- cubic Y2O3 (Ia-3), Zr on Y's site next to interstitial H, charge -1, C1 symmetry, local vibrational mode: the 3rd highest of 3: r²SCAN fraction of the mode's kinetic energy localized on the defect's H atom 0.94, displacement angle θ relative to ⟨111⟩ (defect H) 2 degrees